ωB97X-D3(BJ) predicts that gaseous RuO2(OH) (name: hydroxodioxoruthenium) has a shortest Ru-O distance (center to ligand) of 1.648 Å, a longest Ru-O distance (center to ligand) of 1.853 Å, a smallest O-Ru-O angle of 115 degrees and a largest O-Ru-O angle of 127 degrees.
ωB97X-D3(BJ) gives gaseous RuO2H⁺ (triplet, rearranged, cation of: hydridodioxoruthenium) a shortest Ru-O distance of 1.620 Å and a Ru-H distance of 2.499 Å.